We ran r2SCAN+rVV10 on the reaction O-GaMe2* + N2O → O-GaMe(OMe)* + N2 (oxidant's insertion; following O-H* + GaMe3 → O-GaMe2* + CH4; the grafted Ga is bonded to one O and one OH of the surface) on hydroxylated beta-Ga2O3 (010) surface with 5.8 terminal and 5.8 bridging OH groups per square nanometre (cell cross-section 1.37 nm² parallel to the surface) and found that its d(Ga-O) of the new bond, product is 1.83 Å and its d(C-O) of the new bond, product is 1.42 Å.
When SiH3 adsorbed on Ru(10-15) is calculated with r2SCAN+rVV10//rev-vdW-DF2 (remark: the same calculation in rev-vdW-DF2 missed its lab check; some starts fell apart, so it may be short-lived), the energy of formation from SiH4(g) and H2(g) is -2.77 eV.
When a surface Ni atom (bonded to 4 Si, and to Si of the adsorbate; level with the adsorbate-free surface's top heavy atom) beside reacted Si2Cl6 (split into Cl4Si2 (on Ni and Si) and 2 × Cl (on Si)) on bare NiSi (010) substrate (Pnma axes, b < a, c) (coverage 0.89 × 10¹⁴ cm⁻²) is calculated with PBEsol ΔSCF on r2SCAN+rVV10 geometries (remark: its lab check passed, but had no case like this; the thin slab distorts; the surface is metastable, as it has a lower form; its calibration, in a metal, may not carry over; other products may be lower), the Ni 2p3/2 binding energy (referenced to the Fermi level, calibrated to one measured line) is 853.63 eV.
When a C atom (bonded to 3 H and C; C-C 1.50 Å; one of 2 alike) of gaseous (2,4-dimethylpentadienyl)(ethylcyclopentadienyl)ruthenium (Ru(EtCp)(dmpd)) (isolated molecule) is calculated with r2SCAN+rVV10, the d_C-H is 1.09 Å.